Calculations on a neutral Se-on-Te antisite (site 2 of 2) in Hf2SSeTe2 in Cm (36-atom cell, from the pure elements) with LDA (remark: doubtful: it includes the strain energy of another functional's geometry) yield a formation energy of -0.78 eV.